Task: estimate the PET-OMat-S+D3(BJ) (machine-learned potential) result for the Va_As^{×} defect in KHgAs (P63/mmc) (24-atom cell, from the pure elements).
Answer: defect formation energy 1.06 eV